O(2×1)/Mo(110) with threefold-hollow adsorption at θ_O = 0.5, surface Mo atom (bonded to O and 10 Mo, and to N of the adsorbate; 1.1 Å below the adsorbate-free surface's top heavy atom; one of 2 alike) beside intact adsorbed Zr(NMe2)4, surface coverage 0.89 nm⁻² by RPBE ΔSCF on r2SCAN+rVV10 geometries (remark: its lab check passed, but had no case like this; partly dissociated, with a bond stretched by over 18%) => Mo 3d5/2 binding energy (referenced to the Fermi level, calibrated to one measured line) 228.13 eV, Mo 3d5/2 binding energy shift relative to the substrate peak 0.24 eV